Computed values

crystal  space group  system  method  work function Φ [eV]
YMgCo<sub>2</sub>Ni<sub>2</sub>  Imm2, #44  (100) surface  r2SCAN meta-GGA  3.7
Ni<sub>5</sub>O<sub>4</sub>(AsO<sub>4</sub>)<sub>2</sub>  C2/m, #12  (100) surface  r2SCAN meta-GGA  8.3
Zr<sub>4</sub>SnS<sub>8</sub>  R-3m, #166  (0001) surface  r2SCAN+rVV10  4.1
CaNiAl<sub>4</sub>  Cmcm, #63  (150) surface, nonmagnetic calculation  r2SCAN meta-GGA  3.8
LaCuI  P-3m1, #164  (0001) surface  r2SCAN+rVV10  4.5
CaIrSi2  Cmcm  (131) surface  r2SCAN meta-GGA  4.0
La<sub>5</sub>Te<sub>7</sub>  C2/m, #12  (101) surface  r2SCAN+rVV10  4.0
LiAl<sub>7</sub>Ti<sub>8</sub>N<sub>16</sub>  P-1, #2  (01-3) surface  r2SCAN meta-GGA  2.8
La<sub>2</sub>Cu<sub>2</sub>Sn  Cmmm, #65  (010) surface  r2SCAN meta-GGA  4.2
Mn3FeCo4  P4/mmm  (103) surface  r2SCAN meta-GGA  4.3
Hf<sub>6</sub>N<sub>5</sub>  C2/m, #12  (131) surface  r2SCAN meta-GGA  2.6
Zr<sub>2</sub>GaSb<sub>3</sub>  P-4m2, #115  (001) surface  r2SCAN meta-GGA  4.8
Ni<sub>4</sub>Pt<sub>5</sub>  C2/m, #12  (11-2) surface  r2SCAN+rVV10  5.1
A15 V<sub>3</sub>Ir  -  (321) surface  r2SCAN+rVV10  4.3
NbMnP  Pnma, #62  (210) surface  r2SCAN meta-GGA  4.3
Zr<sub>3</sub>SiO  Cmcm, #63  (010) surface  DFT (PBEsol)  3.6